DFT results

SrAuGa (Pnma) by r²SCAN → density 8.33 g/cm³, energy above competing phases 25 meV/atom, cohesive energy 3.39 eV/atom, states at Fermi level 0.44 per eV per atom
ZrNi4P2 (P42/mnm) by r²SCAN → density 7.64 g/cm³, energy above competing phases -20 meV/atom, cohesive energy 5.29 eV/atom, states at Fermi level 0.82 per eV per atom
Cu₂BeGeTe₄ (I4̄) by r²SCAN+rVV10 → density 5.90 g/cm³, energy above competing phases 10 meV/atom, cohesive energy 3.45 eV/atom
Mn2Pd4GaSb (R-3m) by r²SCAN → density 9.63 g/cm³, energy above competing phases 44 meV/atom, cohesive energy 4.04 eV/atom, states at Fermi level 0.38 per eV per atom
La₅CS₄ (C2/m) by r²SCAN → density 5.59 g/cm³, energy above competing phases 5 meV/atom, cohesive energy 5.92 eV/atom, states at Fermi level 0.37 per eV per atom
Bi2OS2 (C2/m) by r²SCAN+rVV10 → density 7.11 g/cm³, energy above competing phases 56 meV/atom, cohesive energy 3.55 eV/atom
LiNbN₂ (Pnma) by r²SCAN → density 4.50 g/cm³, energy above competing phases -47 meV/atom, cohesive energy 5.54 eV/atom
K₂Zn₆O₇ (Pnnm), NM calculation by r²SCAN → density 4.96 g/cm³, cohesive energy 3.63 eV/atom
NiAs-type CrSb by r²SCAN → density 6.90 g/cm³, energy above competing phases -85 meV/atom, cohesive energy 3.15 eV/atom, states at Fermi level 0.41 per eV per atom [experiment: density 7.11 g/cm³ (hexagonal, 298 K)]
SrGa₂As₂ (P2/m) by r²SCAN+rVV10 → density 5.20 g/cm³, energy above competing phases -23 meV/atom, cohesive energy 3.62 eV/atom [experiment: density 5.175 g/cm³ (monoclinic, 200 K, X-ray density)]
Hg₃TeS₂ (C2) by r²SCAN+rVV10 → density 8.30 g/cm³, energy above competing phases 25 meV/atom, cohesive energy 2.00 eV/atom
SrWN3 (P1) by r²SCAN+rVV10 → density 7.35 g/cm³, energy above competing phases 56 meV/atom, cohesive energy 5.82 eV/atom
Nb₄NiGa (P4/mcc) by r²SCAN → density 8.46 g/cm³, energy above competing phases 28 meV/atom, cohesive energy 5.78 eV/atom, states at Fermi level 0.76 per eV per atom
Zn₃Al₂S₆ (Cm) by r²SCAN → density 3.23 g/cm³, energy above competing phases 25 meV/atom, cohesive energy 3.76 eV/atom
MnCN₂ (R3̄m) by r²SCAN → density 3.46 g/cm³, energy above competing phases 6 meV/atom, cohesive energy 5.41 eV/atom
Er₅GeS₅ (C2/m) by r²SCAN → density 7.02 g/cm³, energy above competing phases -12 meV/atom, states at Fermi level 0.17 per eV per atom